Computed values

Mg3ZnO4 (Pm-3m) by an optimally tuned hybrid (PBE-based, with a spin-orbit correction) → theoretical excess of the least direct gap over the band gap, by the optimally tuned hybrid 1.04 eV
NaSi2N3 (Cmc21) by an optimally tuned hybrid (PBE-based) → theoretical excess of the least direct gap over the band gap, by the optimally tuned hybrid 0.08 eV, tuned share of exact exchange at short range 29.4 %, spread of the Wannier function that it's tuned on 1.33 Å²
BaBe3O4 (P-62c) by an optimally tuned hybrid (PBE-based, with a spin-orbit correction) → theoretical excess of the least direct gap over the band gap, by the optimally tuned hybrid 0.07 eV
Sc4Nb4(TeO4)(PO4)8(SO4)3 (P1) by an optimally tuned hybrid (PBE-based, with a spin-orbit correction) → theoretical excess of the least direct gap over the band gap, by the optimally tuned hybrid 0.00 eV
Rb2SnTe5 (I4/mcm) by an optimally tuned hybrid (PBE-based, with a spin-orbit correction) → theoretical excess of the least direct gap over the band gap, by the optimally tuned hybrid 0.03 eV